With HSE06, we obtain for F replacing O next to La replacing Hf (FO–LaHf) in m-HfO2 (charge +1, spin 1/2, on the O site with 3 Hf at a mean 2.08 Å, about C1 symmetry, nucleus: Hf with 7 O at 2.01 to 2.32 Å, 2.11 Å from the atom with the most spin) a N↑ − N↓ in the atom's Voronoi cell of -0.013 electrons, a net s-electron spin within the atom's projector augmented-wave sphere of -0.001 electrons and a d-projected spin magnetization within the atom's PAW sphere of -0.013 electrons.